First-principles data

hexagonal Ru (space group P63/mmc, #194), randomly distributed Mg_Ru substitutional defects, 12.0 per 100 lattice sites | DFT (PBEsol) | typical nearest-neighbour Mg–Mg separation: 2.72 Å | typical separation of Mg from its nearest Ru neighbour: 2.65 Å | typical nearest-neighbour Ru–Ru separation: 2.59 Å